Computed values

## Cu2InBSe4 (space group I-4), (101) face
r2SCAN+rVV10 results
semi-local DFT electron affinity (EA): 4.11 eV
IE (semilocal DFT): 5.26 eV

## ZnSe (space group P63mc), (11-20) surface
r2SCAN+rVV10 results
semi-local DFT electron affinity (EA): 4.06 eV
IE (semilocal DFT): 5.95 eV
expt.: ZnSe (F-43m): electron affinity 4.06 eV, ionisation energy 6.7 eV (sum of band gap and electron affinity)